compound & case & theory & remark & result \\
\hline
amorphous InGaZnO4 & O atom (bonded to 1 In, 1 Ga and 1 Zn; 3.65 Å from the defect) at interstitial H (charge -1; as H on metal; nearest metals Ga at 1.7 Å, Zn at 1.7 Å, Zn at 2.8 Å, Ga at 3.1 Å and Zn at 3.2 Å) & LAK on r2SCAN geometries & such values missed their lab check; a learned potential made the glass; usually not the lowest form at this charge; the sign means little, as η is near 1 & C_Q (e²qQ/h) of ¹⁷O -4.30 MHz \\
SiO2(101) (α-cristobalite, single SiOH: 4.9 nm⁻²) & C atom (in C2H6AlO; bonded to 2 H, C and Al) of the adsorbed product of the step O-AlEt2* + H2O → O-AlEt(OH)* + C2H6 (earlier: AlEt3 monomer binds at O-H and loses Et as C2H6), adsorption density 0.61 nm⁻² & r2SCAN+rVV10 & the product may have lower forms & d(C–H) 1.10 angstrom; bond length d(C-C) 1.54 angstrom; d(C–Al) 1.95 angstrom; z coordinate relative to the highest non-hydrogen atom of the slab without adsorbate 2.2 angstrom \\
the gas-phase dissociation SbCl2I → SbClI + Cl & - & r2SCAN-D4//ωB97X-D3(BJ) & not checked against measurements & BDE(0 K) 3.29 eV \\
otherwise H-terminated Si(001)-(2×1) with nonrebonded SB steps & reaction GeH4(g) → GeH3* + H* (dissociative adsorption) at two neighbouring atoms of a step's edge (bare Si and bare Si), cell cross-section 4.73 nm² parallel to the surface & r2SCAN+rVV10 & - & Ge-Si bond length of the newly formed bond in the product 2.39 angstrom; H-Si bond length of the newly formed bond in the product 1.50 angstrom \\
B_S point defect in suspended monolayer 1T-HfS2 & - & dielectric-dependent range-separated hybrid r2SCAN & depends on the cell's size; such values missed their lab check & (2−/0) thermodynamic transition level above the valence band edge 2.48 eV; (2−/0) thermodynamic transition level below the conduction band edge 0.58 eV; CTL (0/-2) w.r.t. vacuum -5.02 eV \\
SnF(NH2)3(g) dissociating to SnF(NH2)2(g) and NH2(g) & - & B2GP-PLYP-D3(BJ)//ωB97X-D3(BJ) & not checked against measurements & BDE(0 K) 3.07 eV \\
gas-phase dissociative ionization e⁻ + SnMe2Br → SnMe2 + Br⁺ + 2 e⁻ & - & PBE0-D3(BJ)//ωB97X-D3(BJ) & not checked against measurements & thermochemical reaction threshold ΔE(0 K) 14.31 eV \\
Ge-Si bond breaking by H2O in the water-solvated GeH2(OH)-SiH3 cluster model of SiGe & adduct-free direct route in pure H₂O, 3 explicit waters in addition to the reactants & ωB97M-V/SMD//B3LYP-D4 & this method missed its lab check; the change with temperature is unreliable; ωB97M-V's barriers for Ge and SiGe are far above those from measured etch rates & Gibbs energy of activation at 80 °C taken as the largest increase from the reactants or any preceding minimum 176.6 kJ/mol; log10 of the Eyring rate constant per bond (s⁻¹) in pure water at 80 °C -13.3; Gibbs energy of activation at 160 °C taken as the largest increase from the reactants or any preceding minimum 188.9 kJ/mol; log10 of the Eyring rate constant per bond (s⁻¹) in pure water at 160 °C -9.8 \\
perovskite-phase SrHfO3 with 1 magnesium and 2 niobium co-substituted for hafnium in every 8 formula units & lowest-energy config. found, stress = 0, SG P-1 & PBEsol & not checked against measurements & lowest optical phonon frequency ω(Γ) for the 40-atom cell with no LO-TO correction 67 cm⁻¹; maximum optical phonon frequency at Γ (40-atom cell, LO–TO splitting neglected) 818 cm⁻¹ \\
gaseous Mo(NH2)6 & - & PBE0-D3(BJ) & - & R(Mo-N), central atom-ligand 1.981 angstrom; q_IAO of the central Mo 1.65 e; atoms-in-molecules (AIM) charge of the central Mo atom 2.59 e \\
Ge (Fd-3m) with Bi on 0.781% of the Ge sites (3.4×10²⁰ cm⁻³) & periodic array of neutral dopants, at the undoped r2SCAN lattice, no spin-orbit coupling, conduction band edge taken at L & LAK on r2SCAN geometries & not checked against measurements & position of the Γ conduction-band minimum relative to Ec before doping 0.032 eV; doping-induced change in the conduction valley offset EΓ − Ec 0.007 eV; conduction valley offset ΔEΔ from the band edge at k/kX = 0.81 in the undoped crystal 0.300 eV; doping-induced shift of the conduction band valley at 0.81 of the way from Γ to X relative to the band edge 0.003 eV \\
gaseous Mo(SiCl2F)F5 & - & ωB97X-D3(BJ) & a species has a lower, rearranged form & electric dipole magnitude 1.39 D \\